ωB97M-V/SMD//B3LYP-D4 with no outer waters gives [Pt(SO4)(H2O)3] dissolved in water (square planar, singlet, ligand bound by 1 sulfuryl O; ligand, in any protonation state: sulfate) an intrinsic atomic orbital (IAO) charge of the Pt atom of 0.93 e, an intrinsic atomic orbital (IAO) charge of the SO4 ligand of -1.53 e, an IAO charge per coordinated H2O (avg.) of 0.20 e and a maximum hydrogen IAO charge of 0.455 e.